Calculated properties

* [MoO(C₄H₄O₆)(OH)(H₂O)₂] species in an aqueous medium, octahedral, doublet, ligand bound by 1 alcohol O and 1 carboxyl O, protonated at alcohol O and carboxyl O; ligand, in any protonation state: L-tartrate: B3LYP-D4/C-PCM with 12 explicit outer waters number of hydrogen bonds accepted from outer-sphere water molecules 5